First-principles data

We ran DFT (PBEsol) on ZrRhAs (Pnma) (remark: doubtful: the average over energy may be far from the value at the Fermi level itself, and can even change the other way) and found that its D(E) averaged from about 0.4 eV below to about 0.4 eV above E_F is 0.303 states/eV per atom. We ran SCAN+rVV10 on Se substituting for Te (site 3 of 3) in Y8Sb3Te4 (C2/m) (1 in 8) and found that its D(E) averaged from about 0.4 eV below to about 0.4 eV above E_F is 0.456 states/eV per atom. When Na substituting for Si in fluorite-type CoSi2 (Fm-3m) (1 in 16) is calculated with r2SCAN+SOC, the D(E) averaged from about 0.4 eV below to about 0.4 eV above E_F is 0.400 states/eV per atom. When a palladium-for-silicon substitution (PdSi) in Ni2HfSi2 (I4/mmm) (Pd doping level: 10%) is calculated with hybrid DFT (HSE06), the D(E) averaged from about 0.4 eV below to about 0.4 eV above E_F is 0.424 states/eV per atom. We ran DFT (PBEsol) on a gallium-for-copper substitution (GaCu) in ZnCu2Au (Pmmm) (site fraction 1/16) and found that its D(E) averaged from about 0.4 eV below to about 0.4 eV above E_F is 0.286 states/eV per atom. When a silver-for-platinum substitution (AgPt) (site 2 of 3) in Pt3CoTi4Si4 (Pm) (site fraction 1/6) is calculated with DFT-LDA, the D(E) averaged from about 0.4 eV below to about 0.4 eV above E_F is 0.567 states/eV per atom. When a nitrogen-for-oxygen substitution (NO) (site 7 of 9) in NbTiO4 (Cm) (N doping level: 4.17%) is calculated with DFT (PBEsol) (remark: doubtful: the result may have an error that comes from the set-up or the analysis), the D(E) averaged from about 0.4 eV below to about 0.4 eV above E_F is 0.351 states/eV per atom. When Hf2Ni9Al (P4/mmm) is calculated with AM05, the D(E) averaged from about 0.4 eV below to about 0.4 eV above E_F is 0.741 states/eV per atom. When Rh2MoWO10 (Pmm2) is calculated with DFT-LDA, the D(E) averaged from about 0.4 eV below to about 0.4 eV above E_F is 0.368 states/eV per atom and the maximum local spin moment is 0.000 μB. When a gold-for-palladium substitution (AuPd) (10-fold site) in Pd6Ca2Sb (C2/m) (site fraction 1/24) is calculated with DFT (r2SCAN), the D(E) averaged from about 0.4 eV below to about 0.4 eV above E_F is 0.453 states/eV per atom. When AgPtMg2Ba (Fmm2) is calculated with hybrid DFT (HSE06), the D(E) averaged from about 0.4 eV below to about 0.4 eV above E_F is 0.384 states/eV per atom. When an aluminum-for-arsenic substitution (AlAs) (site 2 of 2) in La6GeAs3S2 (P-1) (site fraction 1/9) is calculated with hybrid DFT (HSE06), the D(E) averaged from about 0.4 eV below to about 0.4 eV above E_F is 0.262 states/eV per atom. When VTi2ZrSi8 (Amm2) is calculated with hybrid DFT (HSE06), the D(E) averaged from about 0.4 eV below to about 0.4 eV above E_F is 0.283 states/eV per atom. When a silicon-for-germanium substitution (SiGe) (9-fold site) in Ni4Pd3Ge4 (Imm2) (site fraction 1/12) is calculated with DFT (PBEsol), the D(E) averaged from about 0.4 eV below to about 0.4 eV above E_F is 0.427 states/eV per atom. When a neutral zinc-on-aluminum antisite (ZnAl) (5-fold site) in Al3Zn4MgCa2 (P-4m2) (supercell of 30 atoms) is calculated with MS0, the D(E) averaged from about 0.4 eV below to about 0.4 eV above E_F is 0.422 states/eV per atom. We ran DFT (r2SCAN) on Fe4VTi3Ta4 (P2/m) (remark: doubtful) and found that its D(E) averaged from about 0.4 eV below to about 0.4 eV above E_F is 0.724 states/eV per atom, its spin polarization P close to the Fermi level is 30.60 %, its Hill-averaged shear modulus G_H is 85.87 GPa, its polycrystalline Young's modulus (Hill) is 220.1 GPa, its maximum local spin moment is 1.991 μB and its excess enthalpy over a mechanical mixture of Imma TaVFe and Imma TaTiFe is -13.25 meV per atom. When a neutral manganese vacancy defect (VMn) (site 1 of 2) in Mn3Co2O8 (C2/m) (supercell of 26 atoms) is calculated with DFT (PBEsol) (remark: doubtful: the moment doesn't fit the electron count, so bands are partly filled on this k-mesh), the D(E) averaged from about 0.4 eV below to about 0.4 eV above E_F is 0.482 states/eV per atom, the spin polarization P close to the Fermi level is 39.91 %, the total magnetization of the cell is 2.569 μB and the maximum local spin moment is 2.401 μB. We ran DFT (r2SCAN) on an iron-for-manganese substitution (FeMn) in MnScGe (P4/nmm) (site fraction 1/8) and found that its D(E) averaged from about 0.4 eV below to about 0.4 eV above E_F is 0.530 states/eV per atom, its spin polarization P close to the Fermi level is -26.03 %, its total magnetization of the cell is 28.89 μB and its maximum local spin moment is 3.871 μB. When a neutral manganese-on-antimony antisite (MnSb) (4-fold site) in MnCaSb2 (P4/nmm) (supercell of 32 atoms) is calculated with r2SCAN+rVV10 (remark: not the ground state; doubtful), the D(E) averaged from about 0.4 eV below to about 0.4 eV above E_F is 0.382 states/eV per atom and the total magnetization of the cell is 39.53 μB. We ran DFT (PBEsol) on a germanium-for-arsenic substitution (GeAs) in Ru2BaAsP (I4mm) (site fraction 1/5) and found that its D(E) averaged from about 0.4 eV below to about 0.4 eV above E_F is 0.382 states/eV per atom. When a sodium-for-copper substitution (NaCu) (site 1 of 2) in famatinite Cu3SbS4 (I-42m) (site fraction 1/12) is calculated with DFT-LDA, the D(E) averaged from about 0.4 eV below to about 0.4 eV above E_F is 0.252 states/eV per atom. We ran r2SCAN+rVV10 on Nb2MnTi7Hf2N12 (Cm) (two dopants in close proximity) and found that its D(E) averaged from about 0.4 eV below to about 0.4 eV above E_F is 0.388 states/eV per atom, its spin polarization P close to the Fermi level is -1.35 %, its total magnetization of the cell is 8.537 μB and its maximum local spin moment is 3.963 μB. When P substituting for O in Li8IrO6 (R-3) (16.7% P) is calculated with hybrid DFT (HSE06), the D(E) averaged from about 0.4 eV below to about 0.4 eV above E_F is 0.003 states/eV per atom, the total magnetization of the cell is 2 μB and the maximum local spin moment is 0.564 μB. We ran mBEEF on a neutral hafnium-on-vanadium antisite (Hf_V) (site 1 of 4) in W3V8Hf (P3m1) (supercell of 36 atoms) and found that its D(E) averaged from about 0.4 eV below to about 0.4 eV above E_F is 0.737 states/eV per atom. We ran DFT (r2SCAN) on a zinc-for-nickel substitution (ZnNi) (site 3 of 3) in Ni7Sc (P-6m2) (site fraction 1/21) and found that its D(E) averaged from about 0.4 eV below to about 0.4 eV above E_F is 1.012 states/eV per atom, its spin polarization P close to the Fermi level is -62.91 %, its total magnetization of the cell is 8.536 μB and its maximum local spin moment is 0.720 μB. We ran DFT (r2SCAN) on TiHfSc3N4 (C2/m) and found that its D(E) averaged from about 0.4 eV below to about 0.4 eV above E_F is 0.355 states/eV per atom and its excess enthalpy over a mechanical mixture of R-3m Sc3Hf2N4 and R-3m Sc3Ti2N4 is 5.215 meV per atom. We ran DFT (PBEsol) on a neutral Mn-on-Zn antisite in MnAu5Zn2 (Pbam) (32-atom cell) and found that its D(E) averaged from about 0.4 eV below to about 0.4 eV above E_F is 0.425 states/eV per atom, its spin polarization P close to the Fermi level is -23.82 %, its total magnetization of the cell is 19.72 μB and its maximum local spin moment is 3.982 μB. When a neutral palladium vacancy defect (VPd) (4-fold site) in Ga4Pd3PtSr2 (P-4m2) (supercell of 30 atoms) is calculated with AM05, the D(E) averaged from about 0.4 eV below to about 0.4 eV above E_F is 0.494 states/eV per atom. When a gold-for-platinum substitution (AuPt) in Ni2PtZr2 (P4/mbm) (site fraction 1/6) is calculated with BEEF-vdW, the D(E) averaged from about 0.4 eV below to about 0.4 eV above E_F is 0.717 states/eV per atom. When Zn2Al13Ga9Sr6 (C222) (distant dopant pair) is calculated with optPBE-vdW, the D(E) averaged from about 0.4 eV below to about 0.4 eV above E_F is 0.256 states/eV per atom. When a lanthanum-for-yttrium substitution (LaY) in Sc7Y (Fm-3m) (site fraction 1/4) is calculated with hybrid DFT (HSE06), the D(E) averaged from about 0.4 eV below to about 0.4 eV above E_F is 1.407 states/eV per atom. When a mercury-for-gold substitution (HgAu) in ZnAu4PdMg2 (P4/mmm) (site fraction 1/16) is calculated with TM, the D(E) averaged from about 0.4 eV below to about 0.4 eV above E_F is 0.304 states/eV per atom.